Computed values

At the r2SCAN+U level, MnTe$_{6}$O$_{13}$ in R$\bar{3}$, rhombohedral (at 300 K) shows a phonon thermal conductivity along the a axis of 1.5 W m-1 K-1, a lattice thermal conductivity along the b axis of 1.5 W m-1 K-1 and a LTC along the c-axis of 1.2 W m-1 K-1. At the r2SCAN meta-GGA level, copper tungstate in P$\bar{1}$, triclinic shows a specific heat c$_{v}$ at 298 K of 0.356 J/g·K. At the r2SCAN meta-GGA level, pre-perovskite lead titanate in I4/m, tetragonal (at 300 K) shows a median heat-carrier speed in the most thermally conductive direction of 1.5 km/s and a τ$_{median}$ of heat carriers along the axis of largest κ of 2.3 ps. At the r2SCAN + spin-orbit coupling level, Bi$_{2}$Pd$_{4}$Zr$_{3}$Sb$_{2}$ in I$\bar{4}$2m, tetragonal (remark: The undoped crystal's own electrons and holes change the coefficient by 10 μV/K or more up to 10¹⁸ per cm³ at 600 K and up to 10¹⁹ at 900 K, and the second set's often at heavier doping and lower temperature too. Those values, of which some even have their sign reversed, hang on the gap, and on giving electrons and holes the same relaxation time. HSE06 gives these bands a gap of 0.58 eV) shows an intrinsic σ/τ at 300 K of 0.00019 ×10¹⁸ per Ω m s, an intrinsic σ/τ at 600 K of 0.052 ×10¹⁸ per Ω m s and an intrinsic σ/τ at 900 K of 0.46 ×10¹⁸ per Ω m s.